Simulation summary

BaF<sub>2</sub>(111) on top of Zn<sub>2</sub>SiO<sub>4</sub>(12-3-1), lattice match 2 was studied in r2SCAN+rVV10 with HSE06 band edges, where its ΔE<sub>v</sub> (BaF<sub>2</sub> relative to Zn<sub>2</sub>SiO<sub>4</sub>) equals -1.99 eV and its ΔE<sub>c</sub> (BaF<sub>2</sub> relative to Zn<sub>2</sub>SiO<sub>4</sub>) equals 2.00 eV.

Si(110) on top of OsSi(110) was studied in r2SCAN+rVV10 with HSE06 band edges, where its ΔE<sub>v</sub> (Si relative to OsSi) equals -0.560 eV and its ΔE<sub>c</sub> (Si relative to OsSi) equals -0.239 eV.

Within r2SCAN+rVV10 with HSE06 band edges, MgO(100) on top of LaN(100) is found to have a ΔE<sub>v</sub> (MgO relative to LaN) of -2.87 eV and a ΔE<sub>c</sub> (MgO relative to LaN) of 3.18 eV.

Within r2SCAN+rVV10 with HSE06 band edges, Fm-3m SrCl2(111) on P42/ncm AuI(001) is found to have a ΔE<sub>v</sub> (SrCl<sub>2</sub> relative to AuI) of -2.72 eV and a ΔE<sub>c</sub> (SrCl<sub>2</sub> relative to AuI) of 1.82 eV.

Within r2SCAN+rVV10 with HSE06 band edges, Nd<sub>2</sub>O<sub>3</sub>(0001) on top of BaO<sub>2</sub>(110) (remark: 4f levels left out) is found to have a ΔE<sub>v</sub> (Nd<sub>2</sub>O<sub>3</sub> relative to BaO<sub>2</sub>) of -0.0959 eV and a ΔE<sub>c</sub> (Nd<sub>2</sub>O<sub>3</sub> relative to BaO<sub>2</sub>) of 1.32 eV.

KF(100) on top of TlCl(100) was studied in r2SCAN+rVV10 with HSE06 band edges, where its ΔE<sub>v</sub> (KF relative to TlCl) equals -2.91 eV and its ΔE<sub>c</sub> (KF relative to TlCl) equals 3.22 eV.

Within r2SCAN+rVV10 with HSE06 band edges, BaF<sub>2</sub>(110) on top of LiI(110), lattice match 3 is found to have a ΔE<sub>v</sub> (BaF<sub>2</sub> relative to LiI) of -3.47 eV and a ΔE<sub>c</sub> (BaF<sub>2</sub> relative to LiI) of 0.403 eV.

Within r2SCAN+rVV10 with HSE06 band edges, MgAl<sub>2</sub>O<sub>4</sub>(111) on top of SrCO<sub>3</sub>(001) is found to have a ΔE<sub>v</sub> (MgAl<sub>2</sub>O<sub>4</sub> relative to SrCO<sub>3</sub>) of 0.842 eV and a ΔE<sub>c</sub> (MgAl<sub>2</sub>O<sub>4</sub> relative to SrCO<sub>3</sub>) of 1.71 eV.

P-3m1 La2O2Se(0001) on Pnma SnSe(100) was studied in r2SCAN+rVV10 with HSE06 band edges, where its ΔE<sub>v</sub> (La<sub>2</sub>O<sub>2</sub>Se relative to SnSe) equals -0.856 eV and its ΔE<sub>c</sub> (La<sub>2</sub>O<sub>2</sub>Se relative to SnSe) equals 1.42 eV.

Within r2SCAN+rVV10 with HSE06 band edges, Pnma SrZrO3(101) on Pm-3m SrTiO3(100), fit 2 is found to have a ΔE<sub>v</sub> (SrZrO<sub>3</sub> relative to SrTiO<sub>3</sub>) of -0.447 eV and a ΔE<sub>c</sub> (SrZrO<sub>3</sub> relative to SrTiO<sub>3</sub>) of 1.52 eV. Experimentally, the interface of SrZrO3 with SrTiO3 has a valence band offset of 0.5 eV (SrTiO3's edge is the higher).

Mg<sub>2</sub>GeO<sub>4</sub>(110) on top of ZnRh<sub>2</sub>O<sub>4</sub>(110) was studied in r2SCAN+rVV10 with HSE06 band edges, where its ΔE<sub>v</sub> (Mg<sub>2</sub>GeO<sub>4</sub> relative to ZnRh<sub>2</sub>O<sub>4</sub>) equals -2.26 eV and its ΔE<sub>c</sub> (Mg<sub>2</sub>GeO<sub>4</sub> relative to ZnRh<sub>2</sub>O<sub>4</sub>) equals 0.0521 eV.

Within r2SCAN+rVV10 with HSE06 band edges, NaCl(100) on top of PrOCl(001) (remark: 4f levels left out) is found to have a ΔE<sub>v</sub> (NaCl relative to PrOCl) of -0.660 eV and a ΔE<sub>c</sub> (NaCl relative to PrOCl) of 0.133 eV.

YF<sub>3</sub>(010) on top of La<sub>2</sub>Hf<sub>2</sub>O<sub>7</sub>(110) was studied in r2SCAN+rVV10 with HSE06 band edges, where its ΔE<sub>v</sub> (YF<sub>3</sub> relative to La<sub>2</sub>Hf<sub>2</sub>O<sub>7</sub>) equals -3.37 eV and its ΔE<sub>c</sub> (YF<sub>3</sub> relative to La<sub>2</sub>Hf<sub>2</sub>O<sub>7</sub>) equals 1.04 eV.

Within r2SCAN+rVV10 with HSE06 band edges, NaBr(100) on top of SiC(110) (F-43m) is found to have a ΔE<sub>v</sub> (NaBr relative to SiC) of -1.42 eV and a ΔE<sub>c</sub> (NaBr relative to SiC) of 1.70 eV.

Within r2SCAN+rVV10 with HSE06 band edges, Pnma ThS2(100) on Fm-3m SnF3(100) is found to have a ΔE<sub>v</sub> (ThS<sub>2</sub> relative to SnF<sub>3</sub>) of 1.97 eV and a ΔE<sub>c</sub> (ThS<sub>2</sub> relative to SnF<sub>3</sub>) of -0.357 eV.

Within r2SCAN+rVV10 with HSE06 band edges, SrTiO<sub>3</sub>(100) on top of La<sub>2</sub>O<sub>2</sub>S(01-11) is found to have a ΔE<sub>v</sub> (SrTiO<sub>3</sub> relative to La<sub>2</sub>O<sub>2</sub>S) of -0.710 eV and a ΔE<sub>c</sub> (SrTiO<sub>3</sub> relative to La<sub>2</sub>O<sub>2</sub>S) of -1.46 eV.